monoclinic (P21/c) ZrO2 with Y on 6.25% of the cation sites, Ti on 3.12% of the cation sites and compensating vacancies on 1.56% of the O sites, stress-free, one quasi-random Zr29Y2TiO63 cell by r2SCAN+rVV10 (remark: not checked against measurements) => average high-frequency dielectric constant ε∞ 4.83
tetragonal polymorph of ZrO2 (P42/nmc) with 12.5% of its cation sites taken by La and 12.5% by Ta, stress-free, one quasi-random Zr24La4Ta4O64 cell by DFT-LDA (remark: not checked against measurements; the tetragonal cell is distorted, and is tetragonal only on average) => average high-frequency dielectric constant ε∞ 5.55
Ca-doped tetragonal (P42/nmc) ZrO2 with Ca on 3.12% of cation sites and compensating vacancies on 1.56% of O sites, clamped to the polar phase's (001) plane at -2% biaxial strain, in its own lowest orientation, one quasi-random Zr31CaO63 cell by r2SCAN+rVV10 (remark: not checked against measurements) => average high-frequency dielectric constant ε∞ 5.06
tetragonal (P42/nmc) ZrO2 co-doped with La on 6.25% and Ge on 3.12% of the cation sites, with compensating vacancies on 1.56% of the O sites, stress-free, one quasi-random Zr29La2GeO63 cell by r2SCAN+rVV10 (remark: not checked against measurements) => average high-frequency dielectric constant ε∞ 5.01
tetragonal (P42/nmc) HfO2 with Al on 6.25% of the cation sites and compensating vacancies on 1.56% of the O sites, clamped to the polar phase's (111) plane at 0% biaxial strain, in its own lowest orientation, one quasi-random Hf30Al2O63 cell by r2SCAN+rVV10 (remark: not checked against measurements; the tetragonal cell is distorted, and is tetragonal only on average) => average high-frequency dielectric constant ε∞ 4.62
HfO2 with the monoclinic P21/c structure, Ga acceptors on 18.8% of the cation sublattice, O-site vacancies (4.69%) providing charge compensation, stress-free, one quasi-random Hf26Ga6O61 cell by DFT (r2SCAN) (remark: not checked against measurements) => average high-frequency dielectric constant ε∞ 4.37
monoclinic (P21/c) Hf0.25Zr0.75O2 with Sr on 3.12% of the cation sites and compensating vacancies on 1.56% of the O sites, stress-free, one quasi-random Zr24Hf7SrO63 cell by DFT (PBEsol) (remark: not checked against measurements) => average high-frequency dielectric constant ε∞ 5.16
monoclinic (P21/c) Hf0.5Zr0.5O2 with Ce on 12.5% of the cation sites, stress-free, one quasi-random Hf14Zr14Ce4O64 cell by DFT (PBEsol) (remark: not checked against measurements) => average high-frequency dielectric constant ε∞ 5.41
polar orthorhombic (Pca21) Hf0.5Zr0.5O2 with Lu on 18.8% of the cation sites and compensating vacancies on 4.69% of the O sites, stress-free, one quasi-random Hf13Zr13Lu6O61 cell by DFT (PBEsol) (remark: not checked against measurements; the polar phase is strongly distorted) => average high-frequency dielectric constant ε∞ 5.08
tetragonal (P42/nmc) ZrO2 with uncompensated O vacancies on 1.56% of the O sites, clamped to the polar phase's (001) plane at -2% biaxial strain, in its own lowest orientation, Zr32O63 cell by r2SCAN+rVV10 (remark: not checked against measurements) => average high-frequency dielectric constant ε∞ 5.32
tetragonal (P42/nmc) Hf0.5Zr0.5O2 with Zn on 6.25% of the cation sites and compensating vacancies on 3.12% of the O sites, stress-free, one quasi-random Hf15Zr15Zn2O62 cell by DFT (PBEsol) (remark: not checked against measurements) => average high-frequency dielectric constant ε∞ 5.27
tetragonal (P42/nmc) ZrO2 with Y on 6.25% of the cation sites and compensating vacancies on 1.56% of the O sites, clamped to the polar phase's (001) plane at -2% biaxial strain, in its own lowest orientation, one quasi-random Zr30Y2O63 cell by DFT (PBEsol) (remark: not checked against measurements) => average high-frequency dielectric constant ε∞ 5.51
monoclinic (P21/c) HfO2 with Al on 12.5% of the cation sites and compensating vacancies on 3.12% of the O sites, with the dopants filling adjacent cation planes in turn, normal to the polar phase's b axis, stress-free, Hf28Al4O62 cell by DFT-LDA (remark: not checked against measurements) => average high-frequency dielectric constant ε∞ 4.71
monoclinic P21/c HfO2 doped with 12.5% Ti on the cation sites, stress-free, one quasi-random Hf28Ti4O64 cell by hybrid DFT (HSE06) (remark: not checked against measurements) => average high-frequency dielectric constant ε∞ 4.46
monoclinic (P21/c) Hf0.5Zr0.5O2 with Al on 6.25% of the cation sites, Si on 3.12% of the cation sites and compensating vacancies on 1.56% of the O sites, stress-free, one quasi-random Zr15Hf14Al2SiO63 cell by DFT (r2SCAN) (remark: not checked against measurements) => average high-frequency dielectric constant ε∞ 4.53
tetragonal (P42/nmc) HfO2 with Sc on 6.25% of the cation sites and compensating vacancies on 1.56% of the O sites, clamped to the polar phase's (111) plane at +2% biaxial strain, in its own lowest orientation, one quasi-random Hf30Sc2O63 cell by r2SCAN+rVV10 (remark: not checked against measurements; the tetragonal cell is distorted, and is tetragonal only on average) => average high-frequency dielectric constant ε∞ 4.67
tetragonal polymorph of ZrO2 (P42/nmc) with 3.12% of its cation sites taken by Al and 3.12% by Ta, stress-free, one quasi-random Zr30AlTaO64 cell by DFT (PBEsol) (remark: not checked against measurements) => average high-frequency dielectric constant ε∞ 5.54
tetragonal (P42/nmc) ZrO2 with Si on 3.12% of the cation sites, stress-free, one quasi-random Zr31SiO64 cell by hybrid DFT (HSE06) (remark: not checked against measurements) => average high-frequency dielectric constant ε∞ 4.70
Yb-doped tetragonal (P42/nmc) Hf0.5Zr0.5O2 with Yb on 12.5% of cation sites and compensating vacancies on 3.12% of O sites, stress-free, one quasi-random Hf14Zr14Yb4O62 cell by r2SCAN+rVV10 (remark: not checked against measurements; the tetragonal cell is distorted, and is tetragonal only on average) => average high-frequency dielectric constant ε∞ 4.81
polar orthorhombic (Pca21) ZrO2 with Sn on 18.8% of the cation sites, stress-free, one quasi-random Zr26Sn6O64 cell by DFT-LDA (remark: not checked against measurements) => average high-frequency dielectric constant ε∞ 5.42
Hf0.5Zr0.5O2 with the monoclinic P21/c structure, Yb acceptors on 18.8% of the cation sublattice, O-site vacancies (4.69%) providing charge compensation, stress-free, one quasi-random Hf13Zr13Yb6O61 cell by hybrid DFT (HSE06) (remark: not checked against measurements; the monoclinic phase is strongly distorted) => average high-frequency dielectric constant ε∞ 4.19
tetragonal (P42/nmc) Hf0.5Zr0.5O2 with Al on 12.5% of the cation sites and Ta on 12.5% of the cation sites, stress-free, one quasi-random Hf12Zr12Al4Ta4O64 cell by r2SCAN+rVV10 (remark: not checked against measurements; the tetragonal cell is distorted, and is tetragonal only on average) => average high-frequency dielectric constant ε∞ 4.76
Nd-doped tetragonal (P42/nmc) Hf0.5Zr0.5O2 with Nd on 18.8% of cation sites and compensating vacancies on 4.69% of O sites, stress-free, one quasi-random Hf13Zr13Nd6O61 cell by r2SCAN+rVV10 (remark: not checked against measurements; the tetragonal cell is distorted, and is tetragonal only on average; the cell is held, and may deform if free; nearer to cubic than to tetragonal) => average high-frequency dielectric constant ε∞ 4.78
tetragonal P42/nmc Hf0.5Zr0.5O2 with Ge substituting 9.38% of the cations, stress-free, one quasi-random Zr15Hf14Ge3O64 cell by DFT (PBEsol) (remark: not checked against measurements) => average high-frequency dielectric constant ε∞ 5.29
polar Pca2₁ Hf0.5Zr0.5O2 with cation-site V and anion-site N fractions of 12.5% and 6.25% respectively, stress-free, one quasi-random Hf14Zr14V4O60N4 cell by DFT (PBEsol) (remark: not checked against measurements) => average high-frequency dielectric constant ε∞ 5.75
Pca2₁ ZrO2 with Gd on 3.12% and Ta on 3.12% of the cation sites, stress-free, one quasi-random Zr30GdTaO64 cell by DFT-LDA (remark: not checked against measurements) => average high-frequency dielectric constant ε∞ 5.50
monoclinic (P21/c) ZrO2 with Ni on 9.38% of the cation sites and compensating vacancies on 4.69% of the O sites, stress-free, one quasi-random Zr29Ni3O61 cell by DFT (r2SCAN) (remark: not checked against measurements) => average high-frequency dielectric constant ε∞ 4.79
tetragonal (P42/nmc) Hf0.5Zr0.5O2 with uncompensated vacancies on 3.12% of the O sites, clamped to the polar phase's (111) plane at +2% biaxial strain, in its own lowest orientation, one quasi-random Hf16Zr16O62 cell by DFT (r2SCAN) (remark: not checked against measurements; the tetragonal cell is distorted, and is tetragonal only on average) => average high-frequency dielectric constant ε∞ 5.25
tetragonal P42/nmc HfO2 with La substituting 6.25% of the cation sites and F substituting 3.12% of the anion sites, stress-free, one quasi-random Hf30La2O62F2 cell by DFT (r2SCAN) (remark: not checked against measurements; the tetragonal cell is distorted, and is tetragonal only on average) => average high-frequency dielectric constant ε∞ 4.58
P21/c-phase Hf0.5Zr0.5O2 with 3.12% of the cation sites taken by Ta and 1.56% of the anion sites taken by N, stress-free, one quasi-random Zr16Hf15TaO63N cell by r2SCAN+rVV10 (remark: not checked against measurements) => average high-frequency dielectric constant ε∞ 4.82
tetragonal P42/nmc Hf0.5Zr0.5O2 with Nb substituting 12.5% of the cation sites and N substituting 6.25% of the anion sites, stress-free, one quasi-random Hf14Zr14Nb4O60N4 cell by DFT (PBEsol) (remark: not checked against measurements; the tetragonal cell is distorted, and is tetragonal only on average) => average high-frequency dielectric constant ε∞ 5.75
Pca2₁ Hf0.5Zr0.5O2 with Lu on 12.5% and Nb on 12.5% of the cation sites, stress-free, one quasi-random Hf12Zr12Lu4Nb4O64 cell by DFT (r2SCAN) (remark: not checked against measurements) => average high-frequency dielectric constant ε∞ 5.00